Simulation summary

Compound; Symmetry; Case; Method; Remark; Result
tetragonal La2Cr4SiGe3C2; I4mm; -; HSE06; doubtful: it includes the strain energy of another functional's geometry; energy of mixing from LaCr2Si2C and LaCr2Ge2C in the P4/mmm structure 3.031 meV/atom
rhombohedral Sc2PTe2; R-3m; -; rVV10; -; lowest optical phonon at the zone centre (negative if imaginary) 58.92 cm⁻¹
Sc4TiO4Se4; C2/m; (100) surface, 13.1 Å film; r2SCAN; -; work function 4.00 eV
hexagonal Nb4ZnAlC2; P-6m2; N substituting for C (N_C), 1 in 8; r2SCAN; -; "lattice constant a 3.124 Å; lattice constant c 13.76 Å; mean distance from the doped site to its 6 nearest neighbours 2.173 Å; change in volume per atom -0.382 %"
tetragonal W4Mn(100) surface; I4/m; 6.9 Å film; PBEsol; -; "density of states within about 0.2 eV of the Fermi level 0.904 states/eV per atom; largest spin moment on one atom 0.000 μB; spin polarisation near the Fermi level -14.73 %"
Al5PSb4; R3m; (11-20) surface, 6.4 Å film; HSE06; -; calculated band gap 0.66 eV
tetragonal AgHg2BSe4; I-4; -; PET-MAD-S 1.6 (machine-learned potential); -; volume 24.1 Å³/atom
rhombohedral MgMn2F6(0001) surface; R-3; 20.3 Å film; r²SCAN+rVV10; -; largest spin moment on one atom 4.405 μB
InGaAs2; Cmmm; -; HSE06; -; "density 5.145 g/cm³; mean distance to the nearest neighbour 2.512 Å; lattice constant a 10.08 Å; lattice constant b 10.21 Å; lattice constant c 12.58 Å; mean distance from As to its 4 nearest neighbours 2.560 Å"
monoclinic Rb2TeO2F4; C2/m; -; r²SCAN+D4; doubtful; hole mass (harmonic mean over directions) 4.367 m_e
monoclinic Hf3Ta2S6Se4; Cm; -; HSE06+D3(BJ); -; calculated band gap 0.00 eV
orthorhombic SnSi5C4Ge2; Pmm2; N substituting for C (N_C) (site 1 of 4), 1 in 16; r²SCAN+D3(BJ)-ATM; doubtful: it includes the strain energy of another functional's geometry; substitution energy 0.12 eV
Ga2O3; Pbcn; (100) surface, 11.0 Å film; MACE-MPA-0 (machine-learned potential); -; surface energy 1.13 J/m2
tetragonal CaPtGa5; P4/mmm; -; PBEsol; -; density of states within about 0.4 eV of the Fermi level 0.297 states/eV per atom
trigonal MgCdZn2Te4(11-20) surface; P3m1; 11.0 Å film; r2SCAN; -; surface energy 0.25 J/m2
In4N2AsSb; Pmm2; neutral Sb-on-As antisite, 32-atom cell; PBEsol+D3; -; density of states within about 0.4 eV of the Fermi level 0.284 states/eV per atom